DFT results

formula	system	functional	result
layered hexagonal phase of AlN containing magnesium at 16.7% and tantalum at 8.33% of the cation sites, constrained to stay flat	clamped to the wurtzite phase's (0001) plane at 0% biaxial strain, one quasi-random Al36Mg8Ta4N48 cell	r2SCAN+rVV10	volume per cation site 19.39 Å3; ratio of lattice constants c/a 1.393; σ∥ (mean in-plane stress, tensile positive) -30.4 GPa
polar orthorhombic (Pca21) Hf0.5Zr0.5O2 with Nb on 6.25% of the cation sites and N on 3.12% of the anion sites	stress-free, one quasi-random Hf15Zr15Nb2O62N2 cell, uniform polarization reversal through the tetragonal structure	r2SCAN+rVV10	saddle-point volume per cation site 33.52 Å3; computed electronic band gap (at the transition state) 3.67 eV